Formula, Symmetry, Method, Result
SrCuAsF7, P6_3mc, r2SCAN, crystallographic density Dx 3.80 g cm⁻³; formation energy with respect to competing phases 229 meV per atom; cohesion energy 3.98 eV atom⁻¹
Pd3AgGe, P-1, r2SCAN, crystallographic density Dx 10.58 g cm⁻³; formation energy with respect to competing phases 22 meV per atom; cohesion energy 4.15 eV atom⁻¹; electronic density of states at the Fermi level N(EF) 0.26 per eV per atom
Nb2OTe2, P2/m, r²SCAN+rVV10, crystallographic density Dx 6.68 g cm⁻³; formation energy with respect to competing phases 87 meV per atom; cohesion energy 5.44 eV atom⁻¹; electronic density of states at the Fermi level N(EF) 0.39 per eV per atom
BeSn2N2, Pm, r2SCAN, crystallographic density Dx 6.37 g cm⁻³; formation energy with respect to competing phases 97 meV per atom; cohesion energy 4.29 eV atom⁻¹; electronic density of states at the Fermi level N(EF) 0.09 per eV per atom